{"formula": "bare β-Si3N4(0001)", "case": "surface N atom (bonded to H and 2 Si; 0.3 Å below the adsorbate-free surface's top heavy atom) beside reacted H2 (split into H (on N) and H (on Si)), coverage 0.67 per nm²", "xc": "r2SCAN ΔSCF on r2SCAN+rVV10 geometries", "remark": "its lab check passed, but had no case like this; the surface is metastable, as it has a lower form; other products may be lower", "core-level N 1s binding energy (from the vacuum level of the adsorbate-free surface, calibrated to one measured line) [eV]": 404.28, "core-level N 1s binding-energy shift (relative to the substrate's own line) [eV]": 1.64, "initial-state part of the N 1s shift (relative to the substrate's own line) [eV]": 1.28, "final-state (screening) part of the N 1s shift (relative to the substrate's own line) [eV]": 0.36}
{"formula": "Ru(0001), with a quarter layer of O in hcp hollows (2×2)", "case": "N atom (bonded to 2 C and Mo, and to Ru of the surface; one of 2 alike) of intact adsorbed Mo(NtBu)2(NMe2)2, coverage 0.57 per nm²", "xc": "PBEsol ΔSCF on r2SCAN+rVV10 geometries", "remark": "its lab check passed, but had no case like this", "core-level N 1s binding energy (from the Fermi level, calibrated to one measured line) [eV]": 398.22}